{"formula": "Rb2SeBr4Cl2", "sg": "No. 139", "xc": "r²SCAN+rVV10", "volume [Å³ per atom]": 30}
{"formula": "Ba11Sr4", "sg": "No. 136", "xc": "DFT (r2SCAN)", "volume [Å³ per atom]": 65}